1. gaseous SiMe3(NEtMe), name: (ethylmethylamino)trimethylsilane: G0W0@ωB97X-D3(BJ)//ωB97X-D3(BJ) binding energy of occupied level 7 counted down from the HOMO, degenerate levels counted once 13.8 eV, binding energy of occupied level 8 counted down from the HOMO, degenerate levels counted once 14.3 eV, binding energy of occupied level 9 counted down from the HOMO, degenerate levels counted once 14.9 eV, binding energy of occupied level 10 counted down from the HOMO, degenerate levels counted once 15.2 eV, binding energy of occupied level 11 counted down from the HOMO, degenerate levels counted once 15.7 eV, binding energy of occupied level 12 counted down from the HOMO, degenerate levels counted once 16.7 eV
2. Hf₂Si₂O₅N₂ with an amorphous structure, reaction Hf-O + NH3 → Hf-NH2 + H-O of one molecule with one Hf-O bond, at one 2.03 Å bond picked as typical, with the attacked Hf bonded to 5 O and 1 N, and the leaving O to 1 Si and 2 Hf at angles of 84° and 131° to the bond, in the product: r²SCAN+rVV10 (remark: a learned potential made the glass; other bonds change too; the attacked bond doesn't fully break) Bader charge on the attacked Hf atom 2.62 e, net Bader charge on the departing O -1.48 e, Bader charge of the nitrogen from the molecule -1.36 e, Bader charge of the transferred hydrogen 0.66 e
3. (0001) face of wurtzite-structure ZnO after hydroxylation, carrying 5.6 OH bridges per nm², surface O atom (bonded to Zn, and to Sn of the adsorbate; 0.7 Å above the adsorbate-free surface's top heavy atom) beside the adsorbed product of the step O-H* + Sn(tBu)(NMe2)3 → O-Sn(tBu)(NMe2)2* + HNMe2, surface coverage 0.92 nm⁻²: r²SCAN ΔSCF on r²SCAN+rVV10 geometries (remark: its lab check passed, but had no case like this; the slab has an unscreened polarization field; the slab's own field lowers the top's lines by roughly 0.2 eV against the substrate's; the product may have lower forms) E_B(O 1s) (adsorbate-free surface E_vac = 0, calibrated to one experimental line) 532.04 eV, O 1s core-level shift with respect to the substrate line -1.23 eV, O 1s initial-state shift vs. the substrate line -1.20 eV
4. amorphous Ga-Zn oxide (Ga:Zn = 5:1), O atom (bonded to 3 Ga; 2.30 Å from the defect) at an O vacancy (charge 0; the missing O was bonded to 3 Ga; nearest metals Ga at 1.5 Å, Ga at 1.6 Å, Ga at 2.3 Å, Ga at 3.4 Å and Ga at 3.4 Å): r²SCAN (remark: not checked against measurements; a learned potential made the glass; with the core hole its sign may differ) initial-state O 1s core-level binding energy shift relative to the O average in the defect-free film 0.42 eV, defect-induced initial-state shift in the O 1s binding energy of the same atom 0.39 eV
5. AlN (aluminum nitride), gallium at the aluminum position adjacent to titanium at the aluminum position, charge 0, spin 1/2, about C1 symmetry, nucleus: Al with 4 N at 1.87 to 1.90 Å, 3.15 Å from the atom with the most spin: PBEsol on HSE06 geometries e²qQ/h of ²⁷Al 1.75 MHz, site spin magnetisation (Voronoi-cell integration) 0.005 electrons
6. Ga DB (N_3 back-bonds) with added H near the Si₃N₄/GaN(11̄00) interface, located in GaN, interface 1 at a distance of 0.6 Å: HISS (remark: one site in one model; a lower structure may be missing; not checked against measurements) H binding energy at fixed charge state q = 0 (free-atom reference, positive = bound) 3.15 eV, binding energy relative to an isolated H atom with the Fermi level at midgap of GaN (positive = bound) 1.70 eV, hydrogen binding energy referenced to the isolated atom in the n-type limit (Fermi energy at the CBM of GaN, positive if favorable) 3.15 eV
7. SiH3 adsorbed on Co/Si-terminated CoSi(100) precovered with 1.3 iPr-amd per nm², 1.56 nm² cell, iPr-amd: N,N'-diisopropylacetamidinate: RPBE//rev-vdW-DF2 (remark: the same calculation in rev-vdW-DF2 missed its lab check on clean surfaces; the clean surface's cell may differ in width) shift in adsorption energy vs. the clean surface (positive if weaker) -0.01 eV
8. the reaction CH3OH* → CH2OH* + H* on Ir(211) precovered with 9.1 CO per nm², 1.09 nm² cell: RPBE//rev-vdW-DF2 (remark: the layer rearranges into a higher form than its reference, and a lower one may exist) E_a,rev (from separately adsorbed products) 0.55 eV
9. a-GaZnO (Ga:Zn = 1:2), Zn atom (bonded to 4 O; 3.46 Å from the defect) at an O vacancy (charge +2; the missing O was bonded to 2 Ga and 2 Zn; nearest metals Zn at 2.1 Å, Ga at 2.5 Å, Ga at 2.6 Å, Ga at 2.6 Å and Zn at 2.7 Å): r²SCAN (remark: such values missed their lab check; a learned potential made the glass) C_Q(⁶⁷Zn) 32.6 MHz, EFG asymmetry parameter η 0.82
10. In₂O₃ in the Ia-3 structure with 1.04% substitution of O by I (4.8×10²⁰ cm⁻³), periodic dopants in the neutral charge state, lattice vectors of the r2SCAN-relaxed undoped host, spin-orbit effects omitted: TASK on r²SCAN geometries (remark: not checked against measurements) computed lowest in-gap impurity band centre, E − E_VBM 0.07 eV, computed low-energy edge of the first impurity band in the forbidden gap, referenced to the valence band edge 0.06 eV, computed upper band edge of the lowest dopant band within the bandgap, referenced to the VBM 0.090 eV, percent occupancy of the lowest impurity band in the forbidden gap 100 %, share on I of the lowest impurity band in the gap 16 %, I-neighbor fraction of the lowest IB in the gap 3 %
11. bare W(110), band of the C-H stretch of CH bonded to two C and Ru (5 modes per cell) at the reacting site after the step RuCp2 → Ru(C5H5)* + C5H5*, 1.1 nm² cell: r²SCAN+rVV10 (remark: such values missed their lab check in r2SCAN+rVV10; the product may have lower forms) harmonic frequency ω of the band's lowest-frequency mode 3205 cm-1, ν̃_harm of the band's highest-wavenumber component 3238 cm-1
12. 4H-SiC, boron at the silicon position adjacent to magnesium at the silicon position, both on k sites of Si, spin moment 1 μB in charge state -2 and 0 μB in charge state -3, metastable in charge state -3: r²SCAN (remark: the pair isn't bound at some charges; such barriers missed their lab check, and real ones can be far lower) classical electron capture barrier at charge -2 from the configuration coordinate diagram 0.10 eV, nonradiative electron capture barrier in the Marcus approximation, charge state -2 before capture 0.13 eV, hole capture barrier from Marcus theory (initial charge state -3) 1.33 eV
13. Ni (space group #225), free-standing (100) nanofilm (thickness 1.73 nm), 10-layer slab at 300 K, current in the [011] direction: RPBE on rescaled PBEsol geometries (remark: not checked against measurements; a lower magnetic state may have been missed) G_ball/W (ΔE_F = -0.2 eV) 32.7 G₀/nm, G_ball/W (ΔE_F = -0.1 eV) 33.7 G₀/nm, G_ball/W (ΔE_F = +0.1 eV) 34.5 G₀/nm, G_ball/W (ΔE_F = +0.2 eV) 29.7 G₀/nm
14. bare TiN(100) facet, reaction SiHCl3 → SiHCl2* + Cl* (dissociative adsorption), A = 1.16 nm² per surface cell: RPBE//r²SCAN+rVV10 (remark: not checked against measurements) adsorption energy before reaction, E(adsorbed) − E(separated) -0.21 eV, reaction energy relative to the separated reactants -0.35 eV, reaction energy at the most stable site found, from separated reactants to product -0.98 eV
15. o-HfO₂ (space group #29), nitrogen at the oxygen position adjacent to titanium at the hafnium position, charge 0, spin 1/2, on the O site with 3 Hf at a mean 2.10 Å, about C1 symmetry, nucleus: Ti with 1 N at 1.94 Å and 6 O at 2.03 to 2.28 Å, part of the defect, 1.94 Å from the atom with the most spin: r²SCAN on HSE06 geometries (remark: not checked against measurements; this charge is never the stable one; the electron may be partly the host's own; the sign means little, as η is near 1) e²qQ/h of ⁴⁷Ti 31.3 MHz
16. Si/Ti-terminated C54-TiSi₂(131) with one Ti atom at 4.6 Å depth replaced by Hf, cell edges a₀ < b₀ < c₀: RPBE on rescaled rev-vdW-DF2 geometries (remark: the same calculation in rev-vdW-DF2 missed its lab check on pure metals) energy to replace one titanium atom with hafnium using the elemental solids as reservoirs 0.33 eV
17. hydroxylated α-Al₂O₃(0001) with 15.3 bridging OH per nm², reaction O-H* + AlMeCl2 → O-AlCl2* + CH4 (first ligand exchange), in-plane supercell area of 1.37 nm²: transition-state theory on rev-vdW-DF2//r²SCAN+rVV10 (remark: r2SCAN+rVV10 missed its lab check on barriers) log10(k_f/s⁻¹) at 100 °C starting from the adsorbed pre-reaction complex 4.3, log10(k_f/s⁻¹) at 200 °C starting from the adsorbed pre-reaction complex 6.3, log10(k_f/s⁻¹) at 300 °C starting from the adsorbed pre-reaction complex 7.6, log10(k_f/s⁻¹) at 400 °C starting from the adsorbed pre-reaction complex 8.5
18. Zn solute at the Σ9 (114)[11̄0] STGB in fcc Cu, substitutional at Cu site, 3.69 solute atoms/nm²: r²SCAN (remark: a lower structure may exist) nearest-neighbour Zn–Zn spacing (minimum) 2.53 Å, nearest-neighbour Zn–Cu spacing (minimum) 2.64 Å, Bader partial charge on the Zn solute 0.22 e, GB expansion along the plane normal, referenced to the clean GB 0.05 Å
19. amorphous Al₂O₃/amorphous InGaZn₄O₇ heterostructure, Al atom (bonded to 4 O at 1.82 to 2.09 Å and 1 Zn at 2.77 Å; 1.9 Å from the defect's centre; 0.1 Å into the amorphous InGaZn4O7 from the interface) at an O vacancy (charge 0; 0.1 Å into the amorphous Al2O3 from the interface) in a stack: HSE (remark: one small model of the interface; includes a wider rearrangement of the stack) IAO partial charge on Al in the ground state 0.83 e
20. (101) surface of α-cristobalite SiO₂ with 4.9 Q³ silanols per nm², reaction O-BBr2* + H2O → O-BBr(OH)* + HBr (co-reactant's ligand exchange; following O-H* + BBr3 → O-BBr2* + HBr; the grafted B is bonded to one O of the surface), in-plane supercell area of 1.63 nm²: HSE06-D3(BJ)//r²SCAN+rVV10 (remark: r2SCAN+rVV10 missed its lab check on barriers) barrier height ΔE‡ referenced to the adsorbed reactant state 0.49 eV, transition-state energy relative to the separated reactants -0.65 eV, E(TS) − E(adsorbed products) 0.31 eV, overall activation energy (maximum energy increase from any state to any later state, including desorption) 0.62 eV
21. hydroxylated hexagonal La₂O₃(0001) with a surface OH concentration of 10.0 × 10¹⁴ cm⁻², C atom (in C2H6In; bonded to 3 H and In; one of 2 alike) of the adsorbed product of the step O-H* + InMe3 → O-InMe2* + CH4, surface coverage 0.83 nm⁻²: r²SCAN on r²SCAN+rVV10 geometries (remark: one of several forms of this termination; the surface is metastable, as it has a lower form; the product may have lower forms; a little less sure, as it converged slowly) q_Bader(C) with the core hole (hole charge included) -1.20 e, core-hole-induced increase in the adsorbate's Bader electron count (overestimates CT) 0.17
22. amorphous In-Ga oxide (In:Ga = 3:1), O atom (bonded to 4 In; 3.07 Å from the defect) at an O vacancy (charge 0; the missing O was bonded to 3 In and 1 Ga; nearest metals In at 1.5 Å, In at 2.4 Å, Ga at 2.5 Å, In at 2.6 Å and In at 2.8 Å): LAK on r²SCAN geometries (remark: such values missed their lab check; a learned potential made the glass; it may ionize in a larger cell; includes a lasting rearrangement of the glass) NQCC C_Q for ¹⁷O 2.56 MHz
23. Ni on the W site at the (112)[11̄0] symmetric tilt grain boundary in C11b WSi₂, 1 solute atom per 0.82 nm²: r²SCAN (remark: not checked against measurements) Rice-Wang strengthening energy per solute atom (positive = strengthening, negative = embrittling), solute in its most stable site on either fracture surface -1.64 eV, ΔW_sep (solute at its lowest-energy fracture-surface site) -0.32 J/m², E(solute at its most stable site on either fracture surface) − E(solute substituted in bulk WSi₂) -2.27 eV
24. Sb-for-Si substitution at the commensurate tetragonal MoSi₂(110)/bcc Ta(110) interface, replacing one Si atom 1.2 Å from the interface, one solute per 1.06 nm², 3:7 commensurate surface cells, twist angle 24.7°, in-plane strains of 1.4% and -3.1% in Ta: r²SCAN (remark: not checked against measurements; an idealized interface, with no sites tried inside the Ta) ΔE_seg from a substitutional site in bulk MoSi₂ (negative = attractive) -0.27 eV
25. Re (space group P63/mmc), free-standing 2.95 nm thick (10-11) film, 28 atomic layers, both faces Re-terminated and cut 0.35 Å above the next layer, 300 K, current along [1-210]: r²SCAN (remark: not checked against measurements) G_ball/W (ΔE_F = -0.2 eV) 35.7 G₀/nm, G_ball/W (ΔE_F = -0.1 eV) 35.1 G₀/nm, G_ball/W (ΔE_F = +0.1 eV) 35.3 G₀/nm, G_ball/W (ΔE_F = +0.2 eV) 35.0 G₀/nm
26. HF on Si-terminated TaSi₂(101̄2) with 15.7 F atoms per nm² preadsorbed, in-plane cell area 1.53 nm²: RPBE//rev-vdW-DF2 (remark: the same calculation in rev-vdW-DF2 missed its lab check on clean surfaces; the surface itself rearranges; the layer rearranges into a lower form than its reference; the layer has a lower arrangement that the search missed; the search may have missed a lower arrangement of the layer; may include a further rebuilding of the surface) adsorbate binding energy (negative = attractive) 0.02 eV, shift in adsorption energy vs. the clean surface (positive if weaker) 0.10 eV
27. Si₀.₅Ge₀.₅(100) with Si–OH and Ge–H on every dimer, alternating between the two sides of the row, etch step (*Ge)(*GeH)(*Si)Si(OH) + HF(g) + H2O(g) → (*Ge)(*Si)SiF(OH) + *GeH2 + H2O(g) (HF breaking the Si-Ge dimer bond, with H2O as the proton's relay), Si site, nearest neighbors before the step: O 1.66 Å, Si 2.36 Å, Ge 2.40 Å, Ge 2.46 Å, bond broken: 2.46 Å, cell area: 1.22 nm²: r²SCAN+rVV10 (remark: one random arrangement of the alloy) interatomic distance between the newly bonded Si and F atoms in the product 1.61 Å, interatomic distance between the newly bonded Ge and H atoms in the product 1.53 Å
28. Si, substitutional bismuth impurity adjacent to a substitutional carbon impurity, charge 0, spin 1/2, about C3v symmetry, nucleus: Si with 3 Si at 2.33 to 2.34 Å and 1 Bi at 2.65 Å, 4.42 Å from the atom with the most spin, mean of 3 alike: HSE site spin magnetisation (Voronoi-cell integration) 0.082 electrons, local s-channel spin population (PAW-sphere projection) 0.003 electrons, N_p↑ − N_p↓ in the atom's PAW sphere 0.026 electrons, N_d↑ − N_d↓ in the atom's PAW sphere 0.001 electrons
29. a (110) superlattice of perovskite SrTiO3 and SrHfO3, 2 and 2 cation planes in turn, stress-free: DFT-LDA (remark: not checked against measurements) energy with respect to 0.5 SrTiO₃ + 0.5 SrHfO₃ in their perovskite phases 81.4 meV per formula unit
30. near-interfacial O_i defect in an a-HfO₂/a-InGaZnO₄ stack, site 6.9 Å deep on the a-InGaZnO₄ side of interface 2, coordination 1 In + 1 O + 1 Zn for q = 0, 1 Ga + 3 Zn for q = -2: HISS (remark: one site in one model; includes a wider rearrangement of the stack; the defect moves or rebonds away from this site; not converged with the cell's size; its depth differs with its charge; the same calculation in HSE06 missed its lab check) (0/-2) charge transition level above the VBM of amorphous InGaZnO₄ 2.12 eV
31. GaN (gallium nitride), cadmium at the gallium position adjacent to scandium at the gallium position, charge 0, spin 1/2, about Cs symmetry, nucleus: N with 3 Ga at 1.95 Å and 1 Cd at 2.28 Å, with the most spin: HSE principal component of A(¹⁴N) with the smallest absolute value -6.39 MHz, intermediate-magnitude principal value of the ¹⁴N hyperfine tensor -6.39 MHz, largest-magnitude principal component of the nitrogen-14 hyperfine interaction 78.0 MHz, core polarisation term of the ¹⁴N isotropic HFCC -28.8 MHz
32. added carbon atom in amorphous TiSi, average over simulation cells, zero-point energy not included: r²SCAN (remark: not checked against measurements; a site's energy may be too low, if the glass itself settled; a most stable site has a host atom moved to another place, and a lower one may have been missed; for H in metallic glasses such barriers are mostly above the measured ones; a learned potential made the glass) E_a,diff 2.30 eV